Calculations on Sr3YPt8 (Cm) with r2SCAN yield a density of states within about 0.4 eV of the Fermi level of 0.574 states/eV per atom.

With PBEsol+D3, we obtain for Se at the Bi position (SeBi) in RbMgBi (P4/nmm) (1 out of 8) (remark: doubtful: it includes the strain energy of another functional's geometry) a substitution energy of -0.71 eV.

Calculations on Sn at the Cr position (SnCr) in Z-phase NbCrN (1 out of 8) with r2SCAN yield a lattice constant a of 3.031 Å, a lattice constant c of 7.474 Å, a mean distance from the doped site to its nearest neighbour of 2.399 Å and a change in volume per atom of 3.054 %.

Calculations on SrPd₂Bi (Pna2₁) with PBEsol yield a computed band gap of 0.00 eV.

With r2SCAN, we obtain for V₅Sn (Cmmm) a formation energy of -0.06 eV/atom.

Calculations on a (100) film of Pd2ZnIn2 (about 10 Å thick (on the ordered crystal's own axes)) with HSE06 yield a work function of 4.43 eV.

With HSE06, we obtain for the (010) surface of RbInP (C2/m) (8.3 Å film) a computed smallest direct gap of 1.190 eV.

With PBEsol, we obtain for a neutral Al monovacancy (VAl) (site 3 of 6) in Al₃PSb₂ (P3m1) (relative to the pure elements, supercell of 36 atoms) a formation energy of 2.35 eV.